Calculated properties

Ba12GaSi3S20 (Pm) by r²SCAN+rVV10 => spacing between the uppermost valence band and the next one of like spin 0.00 eV
Sr3YZn4 (P4/mmm) by r²SCAN => resistivity–mean free path product along the worst axis 61.4 ×10⁻¹⁶ Ω m²